According to SevenNet-0 (machine-learned potential), tetragonal La₄N₃ (I4/mmm) has a bulk elastic modulus of 89 GPa.

At the rVV10 level, ZrPtS2Se2 (P-3m1) shows a bulk elastic modulus of 41 GPa.

According to DFT (PBEsol), B19 MoRh (Pmma) has a bulk elastic modulus of 296 GPa.

At the DFT (PBEsol) level, tetragonal Hf₂TiNbGe₂ (P4̄m2) shows a bulk elastic modulus of 155 GPa.

According to DFT (PBEsol), orthorhombic La₂Cu₂Al₅Ga (Amm2) has a bulk elastic modulus of 89 GPa.

At the DFT (r2SCAN) level, orthorhombic Si₃N₂O₃ (Cmcm) (remark: doubtful: it relaxed to a cell whose proportions differ from the given one's by over 8%) shows a bulk elastic modulus of 224 GPa.

At the MACE-MPA-0 (machine-learned potential) level, Ge4Sn2SeTe5 (P3m1) shows a bulk elastic modulus of 28 GPa.

At the PET-OMat-S (machine-learned potential) level, Ag3TeSe3Br (R3m) shows a bulk elastic modulus of 30 GPa.

According to PET-OMat-S (machine-learned potential), rhombohedral MgTiSe₃ (R3̄) has a bulk elastic modulus of 56 GPa.

According to DFT (PBEsol), B33 HfNi (Cmcm) has a bulk elastic modulus of 165 GPa.

At the PET-MAD-S 1.6 (machine-learned potential) level, orthorhombic Ti₂Au₂InGa₃ (Fmmm) shows a bulk elastic modulus of 101 GPa.

According to EAM (force field), orthorhombic TaW₂Mo (Imm2) has a bulk elastic modulus of 260 GPa.

According to SevenNet-l3i5 (machine-learned potential), tetragonal indium(III) arsenate (InAsO₄) (I4₁/a) has a bulk elastic modulus of 139 GPa.

At the MACE-MPA-0 (machine-learned potential) level, tetragonal Ba₂Ta₂Se₂OF₂ (I4/mmm) shows a bulk elastic modulus of 84 GPa.

At the DFT (PBEsol) level, tetragonal Sr₂CoAuO (P4/mmm) shows a bulk elastic modulus of 71 GPa.

According to MACE-MPA-0 (machine-learned potential), hexagonal Fe₃MgSn₂ (P6/mmm) has a bulk elastic modulus of 91 GPa.

At the DFT (PBEsol) level, rhombohedral GaGeAs (R3̄m) shows a bulk elastic modulus of 66 GPa.

At the SevenNet-0+D3(BJ) (machine-learned potential) level, monoclinic CdAsO₂Cl (P2₁/m) shows a bulk elastic modulus of 47 GPa.

At the PET-OMat-S (machine-learned potential) level, rhombohedral Zr₂GaN (R3̄m) shows a bulk elastic modulus of 133 GPa.

According to DFT (PBEsol), orthorhombic GaAl₂As₃ (C222) has a bulk elastic modulus of 71 GPa.

According to DFT (PBEsol), rhombohedral CsNa₂P (R3̄m) has a bulk elastic modulus of 14 GPa.

At the PET-MAD-S 1.6 (machine-learned potential) level, orthorhombic InAl₃AsSb₃ (Amm2) shows a bulk elastic modulus of 52 GPa.

At the DFT (PBEsol) level, monoclinic BaZnF₅ (C2/c) shows a bulk elastic modulus of 49 GPa.

At the DFT (PBEsol) level, tetragonal YRu₂AlSi (I4mm) shows a bulk elastic modulus of 142 GPa.